1. interstitial H in amorphous InGaZnO4 (cooled at 270 K/ps), 168-atom sample no. 7: HSE06 (relaxed in HSE06) + transition-state theory with r2SCAN prefactors (remark: a learned potential made the glass; the activation energy is too high, to judge by measurements) log D (base 10, D in cm²/s) for the +1 charge state at 100 °C -18.0, log D (base 10, D in cm²/s) for the +1 charge state at 200 °C -14.3, log D (base 10, D in cm²/s) for the +1 charge state at 300 °C -11.9, log D (base 10, D in cm²/s) for the +1 charge state at 400 °C -10.2
2. interstitial H in amorphous Ga2O3, 180-atom sample no. 6: HSE06 (relaxed in HSE06) + transition-state theory with r2SCAN prefactors (remark: a learned potential made the glass; the activation energy is too high, to judge by measurements) log D (base 10, D in cm²/s) for the +1 charge state at 100 °C -23.1, log D (base 10, D in cm²/s) for the +1 charge state at 200 °C -18.7, log D (base 10, D in cm²/s) for the +1 charge state at 300 °C -15.8, log D (base 10, D in cm²/s) for the +1 charge state at 400 °C -13.7
3. interstitial H in amorphous Ga-Zn oxide (Ga:Zn = 2:1), 168-atom sample no. 7: DD-PBE0 + transition-state theory with r2SCAN prefactors (remark: a learned potential made the glass; the activation energy is too high, to judge by measurements) log10 of the defect diffusion coefficient in cm²/s at 100 °C, with the Fermi level at the CBM and trapping at charge -1 -27.7, log10 of the defect diffusion coefficient in cm²/s at 200 °C, with the Fermi level at the CBM and trapping at charge -1 -22.3, log10 of the defect diffusion coefficient in cm²/s at 300 °C, with the Fermi level at the CBM and trapping at charge -1 -18.6, log10 of the defect diffusion coefficient in cm²/s at 400 °C, with the Fermi level at the CBM and trapping at charge -1 -16.0
4. hydrogen interstitial defect in a-In-Ga-O, In/Ga = 1/5, N = 180 atoms, sample 4: r2SCAN + transition-state theory (remark: a learned potential made the glass; the activation energy is too high, to judge by measurements) log10 of the defect diffusion coefficient in cm²/s at 100 °C, with the Fermi level at the CBM and trapping at charge -1 -18.7, log10 of the defect diffusion coefficient in cm²/s at 200 °C, with the Fermi level at the CBM and trapping at charge -1 -15.1, log10 of the defect diffusion coefficient in cm²/s at 300 °C, with the Fermi level at the CBM and trapping at charge -1 -12.7, log10 of the defect diffusion coefficient in cm²/s at 400 °C, with the Fermi level at the CBM and trapping at charge -1 -11.0
5. H_i defect in amorphous In-Ga-Zn oxide, cation ratio In:Ga:Zn = 5:1:3, sample mean: HISS + transition-state theory with r2SCAN prefactors (remark: a learned potential made the glass; the activation energy is too high, to judge by measurements) log D (base 10, D in cm²/s) for the +1 charge state at 100 °C -21.2, log D (base 10, D in cm²/s) for the +1 charge state at 200 °C -16.8, log D (base 10, D in cm²/s) for the +1 charge state at 300 °C -14.0, log D (base 10, D in cm²/s) for the +1 charge state at 400 °C -12.1
6. O-vacancy defect in an a-Ga-Zn-O film composition of Ga:Zn = 1:1 (atomic), N = 162 atoms, sample 2: HSE06 (relaxed in HSE06) + transition-state theory with r2SCAN prefactors (remark: a learned potential made the glass; not checked against measurements; corrected for the glass's own relaxation) log10 of the defect diffusion coefficient in cm²/s at 100 °C, with the Fermi level at the CBM and trapping at charge 0 -25.8, log10 of the defect diffusion coefficient in cm²/s at 200 °C, with the Fermi level at the CBM and trapping at charge 0 -20.7, log10 of the defect diffusion coefficient in cm²/s at 300 °C, with the Fermi level at the CBM and trapping at charge 0 -17.5, log10 of the defect diffusion coefficient in cm²/s at 400 °C, with the Fermi level at the CBM and trapping at charge 0 -15.2
7. O-vacancy defect in an a-Ga-Zn-O film composition of Ga:Zn = 5:1 (atomic), sample mean: HSE06 (relaxed in HSE06) + transition-state theory with r2SCAN prefactors (remark: a learned potential made the glass; not checked against measurements) log10 of the defect diffusion coefficient in cm²/s at 100 °C, with the Fermi level at the CBM and trapping at charge 0 -33.0, log10 of the defect diffusion coefficient in cm²/s at 200 °C, with the Fermi level at the CBM and trapping at charge 0 -26.1, log10 of the defect diffusion coefficient in cm²/s at 300 °C, with the Fermi level at the CBM and trapping at charge 0 -21.6, log10 of the defect diffusion coefficient in cm²/s at 400 °C, with the Fermi level at the CBM and trapping at charge 0 -18.4
8. O-vacancy defect in an a-In-Zn-O film composition of In:Zn = 2:1 (atomic), N = 168 atoms, sample 5: HSE06 (relaxed in HSE06) + transition-state theory with r2SCAN prefactors (remark: a learned potential made the glass; not checked against measurements; corrected for the glass's own relaxation) log D (base 10, D in cm²/s) for the +2 charge state at 100 °C -14.9, log D (base 10, D in cm²/s) for the +2 charge state at 200 °C -11.8, log D (base 10, D in cm²/s) for the +2 charge state at 300 °C -9.8, log D (base 10, D in cm²/s) for the +2 charge state at 400 °C -8.4